DFT results

Formula & Symmetry & System & Functional & Result \\
\hline
Nb3In & #123 & Hg_In, substituted fraction x = 1/8 & r²SCAN & unit cell dimension a 3.431 Å; cell parameter along the c axis 6.393 Å; average of the 14 shortest interatomic distances from the doping site 3.134 Å; relative change in volume per atom -0.209 % \\
BaAuSn & #194 & - & r²SCAN & unit cell dimension a 4.704 Å; cell parameter along the c axis 10.08 Å; volumetric mass density 7.787 g/cm3; average nearest-neighbor distance ⟨dNN⟩ 3.046 Å; shortest interatomic contact 2.716 Å \\
spinel CdIn2O4 & Fd-3m & Ga substituting for In, 1 in 16 & r²SCAN & unit cell dimension a 9.163 Å; average of the 6 shortest interatomic distances from the doping site 2.032 Å; relative change in volume per atom -1.228 % \\
ordered PdIn0.5Ga0.5 & #194 & - & r²SCAN & unit cell dimension a 4.181 Å; cell parameter along the c axis 9.061 Å; volumetric mass density 9.623 g/cm3; average nearest-neighbor distance ⟨dNN⟩ 2.616 Å; shortest interatomic contact 2.551 Å \\